DFT results

| compound | space group | theory | remark | result |
|---|---|---|---|---|
| La6Mg2Y | No. 69 | r2SCAN | - | ρλ along the worst axis 22.2 ×10⁻¹⁶ Ω m²; transport spin polarization Pt 7 % |
| ordered RbYTe0.5S1.5 | No. 156 | r²SCAN+rVV10 | - | in-plane electron effective mass m*ab 0.53 m₀; c-axis electron effective mass 0.75 m₀ |
| As2AtCs5 | No. 140 | r²SCAN+rVV10 | - | hull distance 6 meV per atom; crystal density 4.53 g/cm3; DFT+SOC formation energy -0.772 eV per atom |
| AsAuTe | No. 29 | r²SCAN+rVV10 | - | m*e (∥ layers) 0.25 m₀; density-of-states mass of conduction electrons 0.63 m₀; effective DOS Nc (T = 300 K) 1.3e+19 per cm³; energy difference between the first and second conduction bands 0.13 eV; hole effective mass 0.36 m₀; in-plane hole effective mass 0.37 m₀ |
| AgCuO4Sr2 | No. 123 | HSE06 | - | computed E_gap 0.00 eV |
| CaCu4P2 | No. 136 | r2SCAN | metallic, and in good metals electrons carry most of the heat | electronic thermal conductivity from the Wiedemann–Franz law at 300 K 43 W m-1 K-1; bulk/shear modulus ratio 1.87; longitudinal wave speed cL 5.75 km/s; transverse sound velocity 3.21 km/s; average sound velocity 3.58 km/s; Debye temperature 440 K; minimum lattice thermal conductivity κ_min 1.2 W m-1 K-1 |
| ZnTa2O6 | C2/m | r2SCAN | - | elastic tensor component C46 -10.4 GPa |
| FLa5P4 | No. 79 | r²SCAN+rVV10 | - | ħω_p 3.34 eV; root-mean-square Fermi velocity 5.82 ×10⁵ m/s; ρ0 × λ 25.9 ×10⁻¹⁶ Ω m²; minimum plasma frequency 3.12 eV; ωp,max 3.75 eV; resistivity scaling figure of merit ρλ for the best axis 21.0 ×10⁻¹⁶ Ω m² |
| Na3B6O10Br | Pnma | r2SCAN | - | hull distance 0.0 meV per atom; crystal binding energy relative to isolated atoms 5.99 eV per atom; crystal density 2.62 g/cm3 |
| LaZn13 | No. 226 | r2SCAN | - | mean atoms-in-molecules (AIM) charge on La 1.51 e; mean atoms-in-molecules (AIM) charge on Zn -0.12 e |
| CuNY3 | No. 63 | r2SCAN | - | Y 4d PDOS at EF (states/eV/Y atom) 0.60; Cu 3d PDOS at EF (states/eV/Cu atom) 0.071; N 2p PDOS at EF (states/eV/N atom) 0.051 |
| CaO19Ti8Zn2 | No. 1 | r²SCAN shifted to the HSE06 gap | - | n at 589 nm along the indicatrix axis 27° from the crystallographic c axis 2.29; refractive index at 589 nm for light polarized at 39° to b 2.33; refractive index n at 44° from [100] (λ = 589 nm) 2.34 |